Calculated properties

| Crystal | System | Theory | Remark | Core-level Al 2p binding-energy shift (relative to the mean line inside the electrode without the defect) [eV] | Initial-state part of the Al 2p shift (relative to the mean line inside the electrode without the defect) [eV] | Final-state (screening) part of the Al 2p shift (relative to the mean line inside the electrode without the defect) [eV] |
|---|---|---|---|---|---|---|
| monoclinic HfO2(001) between Ti3AlC(001) electrodes | Al atom (bonded to 8 Ti at 2.65 to 2.81 Å and 1 Y at 3.41 Å; bonded to the added Y; 0.3 Å into the electrode from the electrode's outer plane) at Y on Hf's site (2.9 Å into the monoclinic HfO2(001) from the electrode's outer plane) in a stack | PBEsol ΔSCF on r2SCAN geometries | atoms' shifts narrowly missed their lab check; one small model of the interface; the stack's own moments are left out; the frozen core made Al's shifts 12% off in test molecules | -0.51 | -0.35 | -0.16 |